First-principles data

formula & symmetry & case & method & calculated band gap [eV] \\
\hline
GaNbO4(0 1 0) & No. 30 & 9.3-Å-thick slab & HSE06 hybrid DFT & 4.86 \\